Simulation summary

Q: What does r2SCAN+rVV10 give for Y2TeSe2 (space group Immm, no. 71)?
A: The second-order elastic constant C11 is 87.2 GPa, the second-order elastic constant C12 is 23.5 GPa, the second-order elastic constant C13 is 24.0 GPa, the second-order elastic constant C22 is 133 GPa, the second-order elastic constant C23 is 27.0 GPa and the second-order elastic constant C33 is 51.6 GPa.

Task: estimate the r2SCAN+rVV10 result for ordered Cd0.75Zn0.25Se (space group P-43m, no. 215).
Answer: second-order elastic constant C11 70.3 GPa, second-order elastic constant C12 50.5 GPa and second-order elastic constant C44 24.8 GPa

Q: What does r2SCAN+U give for the iron vanadium molybdenum oxide FeVMoO7 (space group P-1, no. 2)?
A: The second-order elastic constant C44 is 21.5 GPa, the second-order elastic constant C55 is 19.3 GPa, the second-order elastic constant C66 is 19.5 GPa, the second-order elastic constant C14 is -4.7 GPa, the second-order elastic constant C15 is -18.7 GPa and the second-order elastic constant C16 is 0.4 GPa.

Task: estimate the r2SCAN+U result for V3BO6 (space group Pnma).
Answer: second-order elastic constant C44 127 GPa, second-order elastic constant C55 107 GPa and second-order elastic constant C66 97.6 GPa

Task: estimate the r2SCAN result for Ti3Rh2Zn intermetallic (space group P4/mmm, no. 123) (remark: elastically unstable).
Answer: second-order elastic constant C11 174 GPa, second-order elastic constant C12 192 GPa, second-order elastic constant C13 152 GPa, second-order elastic constant C33 198 GPa, second-order elastic constant C44 64.3 GPa and second-order elastic constant C66 72.2 GPa

Q: What does r2SCAN+rVV10 give for C38H30S2 (space group P-1)?
A: The second-order elastic constant C24 is -0.1 GPa, the second-order elastic constant C25 is -0.3 GPa, the second-order elastic constant C26 is 0.5 GPa, the second-order elastic constant C34 is -4.8 GPa, the second-order elastic constant C35 is -4.6 GPa and the second-order elastic constant C36 is 2.0 GPa.

Q: What does r2SCAN+rVV10 give for the barium lanthanum silver antimonide BaLaAg2Sb2 (space group P-3m1, no. 164)?
A: The second-order elastic constant C11 is 115 GPa, the second-order elastic constant C12 is 41.9 GPa, the second-order elastic constant C13 is 39.4 GPa, the second-order elastic constant C33 is 61.8 GPa, the second-order elastic constant C44 is 31.7 GPa and the second-order elastic constant C14 is 7.1 GPa.

Task: estimate the r2SCAN+U result for the manganese gallium ruthenium oxide MnGaRuO6 (space group P42nm, no. 102).
Answer: second-order elastic constant C11 276 GPa, second-order elastic constant C12 222 GPa, second-order elastic constant C13 159 GPa, second-order elastic constant C33 477 GPa, second-order elastic constant C44 126 GPa and second-order elastic constant C66 211 GPa

Q: What does r2SCAN give for LaNi3AuGa intermetallic (space group P2/m, no. 10)?
A: The second-order elastic constant C44 is 41.2 GPa, the second-order elastic constant C55 is 46.9 GPa, the second-order elastic constant C66 is 68.5 GPa, the second-order elastic constant C15 is 8.6 GPa, the second-order elastic constant C25 is -1.5 GPa and the second-order elastic constant C35 is -11.5 GPa.

Task: estimate the r2SCAN result for Ag3Zn2Ga6 intermetallic (space group R-3m, no. 166).
Answer: second-order elastic constant C11 87.8 GPa, second-order elastic constant C12 67.5 GPa, second-order elastic constant C13 58.8 GPa, second-order elastic constant C33 169 GPa, second-order elastic constant C44 25.2 GPa and second-order elastic constant C14 11.1 GPa

Task: estimate the r2SCAN result for Y2NiCu (space group Amm2).
Answer: second-order elastic constant C44 24.1 GPa, second-order elastic constant C55 31.4 GPa and second-order elastic constant C66 30.7 GPa

Task: estimate the r2SCAN result for La3Pd2Al4 intermetallic (space group C2/m, no. 12).
Answer: second-order elastic constant C44 42.4 GPa, second-order elastic constant C55 31.9 GPa, second-order elastic constant C66 35.1 GPa, second-order elastic constant C15 -10.1 GPa, second-order elastic constant C25 -6.4 GPa and second-order elastic constant C35 -9.9 GPa